DFT results

[HISS+SOC] Sc₂Pt₂Ga [Immm, no. 71], (100)-oriented surface, 8.5 Å film: density of electronic states g(E) within roughly 0.2 eV on either side of the Fermi level = 0.437 states/eV per atom
[optB88-vdW] SrFeRhAs₂ [I4̄m2, no. 119]: density of electronic states g(E) within roughly 0.4 eV on either side of the Fermi level = 0.608 states/eV per atom
[HSE12+SOC] CsIn₃ [F222, no. 22]: calculated width of the largest electronic gap close to E_F = 0.319 eV, calculated E_LUMO − E_HOMO = 0.319 eV
[SG4] LaScSn₆ [P4/mmm, no. 123]: density of electronic states g(E) within roughly 0.4 eV on either side of the Fermi level = 0.570 states/eV per atom
[DFT (PBEsol)] SrGaTaO₅ [C2/c, no. 15], (010)-oriented surface, 9.2 Å film: CBM depth below vacuum = 4.27 eV
[DFT (PBEsol)] PtN₂ [Pa3̄, no. 205], point defect Ir_Pt, 1 in 8: substitutional energy = 0.38 eV
[PET-OMAD-S (machine-learned potential)] YPt₄Ge [Pmma, no. 51], (001)-oriented surface, 6.8 Å film: surface formation energy = 0.94 J/m^2
[hybrid DFT (HSE06)] CsLiTeBr6 [P312]: formation energy per atom = -1.08 eV per atom
[DFT (PBEsol)] NiSi [Pmmn], (010) surface, 9.8 Å film: work function Φ = 4.98 eV; vs experiment: NiSi (Pnma): work function = 4.82 eV
[DFT-LDA] InBiTe2 [R3m], (11-20) surface, 8.8 Å film (remark: doubtful: it includes the strain energy of another functional's geometry): surface formation energy = 0.42 J/m^2
[DFT (PBEsol)] NiVO₄ [C2/c, no. 15], (110)-oriented surface, 9.0 Å film (remark: doubtful): ionization potential (IP) = 7.36 eV
[hybrid DFT (HSE06)] Pb₆S₂Se₃Te [P3̄m1, no. 164], point defect Sn_Pb (site 1 of 3), 1 in 24 (remark: doubtful: the cells may differ in a second way, such as a distortion that only some of them made, so their differences needn't come from the stated change): calculated width of the largest electronic gap close to E_F = 0.709 eV, calculated E_LUMO − E_HOMO = 0.709 eV
[BEEF-vdW] Zr₅S₂ [C2/c, no. 15], (001)-oriented surface, 12.7 Å film: density of electronic states g(E) within roughly 0.2 eV on either side of the Fermi level = 0.872 states/eV per atom
[PET-OMat-S (machine-learned potential)] TiNbV [P4/nmm], (110) surface, 6.7 Å film: surface formation energy = 1.80 J/m^2
[DFT (r2SCAN)] auricupride (AuCu₃), point defect Cd_Cu, 1 in 24: a-axis length = 3.758 Å, avg. dopant–NN distance (12 neighbors) = 2.730 Å, volumetric strain based on volume per atom = 2.018 %
[hybrid DFT (HSE06)] Ag₅Cu [P3̄m1, no. 164], (101̄0)-oriented surface, 12.3 Å film (remark: doubtful: it includes the strain energy of another functional's geometry): surface formation energy = 0.84 J/m^2
[optPBE-vdW] MnAlF₅ [Cmcm, no. 63], point defect Ge_Al, 1 in 6: largest on-site spin moment = 4.581 Bohr magnetons
[PET-OMat-S+D3(BJ) (machine-learned potential)] In₃Al₄As₄Sb₃ [Cm, no. 8], point defect Mg_Al (site 4 of 4), 1 in 12: substitutional energy = 0.20 eV
[AM05] InGa2Al5N8 [Pmm2], neutral N vacancy (site 2 of 6), 32-atom cell (remark: doubtful): net μ_spin per cell = 0.204 Bohr magnetons, largest on-site spin moment = 0.043 Bohr magnetons
[hybrid DFT (HSE06)] Ti6Co5Ir [Immm]: calculated band gap E_g = 0.00 eV
[DFT (PBEsol)] LaY₄Au₅ [P4/mmm, no. 123]: formation energy per atom = -0.84 eV per atom
[DFT (r2SCAN)] ordered Cd₀.₅Zn₀.₅In₂O₄ [C2/m, no. 12], neutral point defect Liᵢ, 28-atom cell: calculated width of the largest electronic gap close to E_F = 0.720 eV, calculated E_LUMO − E_HOMO = 0.000 eV
[r2SCAN+rVV10] ScGe₂BiSe₅ [P3m1, no. 156]: density of electronic states g(E) within roughly 0.4 eV on either side of the Fermi level = 0.198 states/eV per atom
[PBEsol+DMFT] Cs₅Nb₂S₄Br₉ [Immm, no. 71]: largest local d moment surviving at long times in the paramagnet = 0.000 Bohr magnetons, max. instantaneous d moment = 1.593 Bohr magnetons